Task: estimate the r2SCAN result for Pt₃Rh (space group Pm3̄m) (at 2 gigapascals) (remark: doubtful).
Answer: average v_F 3.223 10⁵ m/s

Q: What does BEEF-vdW give for AgB (space group R-3m) (remark: doubtful)?
A: The average v_F is 8.577 10⁵ m/s.